Compound, Symmetry, Case, Functional, Remark, Result
IrCu₂Al₃, P4/mmm, "neutral Cu-site vacancy, 24-atom supercell, referenced to the pure elements", rev-vdW-DF2, doubtful: it includes the strain energy of another functional's geometry, defect formation energy 0.10 eV
TiRu₆Si₅(010) surface, Cmmm, 18.7-Å-thick slab, HSE06, -, work function 4.92 eV